Computed values

the aqueous oxidation of the Si-Si bond of SiH3-SiH3 (a cluster model of silicon) by H2O2 with HCl (extra explicit H2O: 3, etchant: 1 M and preassociated, oxidation: single-step) was studied in DLPNO-CCSD(T)/CBS//B3LYP-D4 plus ωB97M-V/SMD solvation (remark: this method missed its lab check; the change with temperature is unreliable), where its log10 of the pseudo-first-order Eyring rate constant per bond in s⁻¹ at 80 °C and 1 mol/L preassociated etchant equals -8.3.
Within r2SCAN on r2SCAN+rVV10 geometries, the reaction Si-Si + NH3 → Si-NH2 + H-Si of one molecule with one Si-Si bond in hydrogenated amorphous SiC with 42 atomic percent hydrogen (simulated as Si40C44H60) (lowest located in a site search for this bond type) (remark: barely checked against measurements; the glass is a bond-switching model; probably about 0.2 eV too low, to judge by coupled cluster on molecules) is found to have a ΔE‡ (relative to the separated gas molecule and glass) of 1.69 eV.